PBEsol predicts that Pb$_5$HgSTe$_5$ [Cm] has a volume of 38 Å³/atom.

r2SCAN predicts that PbGe$_2$SiO$_8$ [Cmm2] (at the lattice parameters of WGe$_2$SiO$_8$) has a computed smallest valence-to-conduction band gap at the same k-point of 1.809 eV.